Crystal  Functional  Remark  Enthalpy of reaction at 298 K [eV]
reaction RuCl2(CO)3(g) + 2/3 SiH3CH3(g) → Ru(s) + 2/3 SiCl3CH3(g) + 3 CO(g) + H2(g)  ωB97M-V with measured sublimation enthalpies  this method missed its lab check  -1.20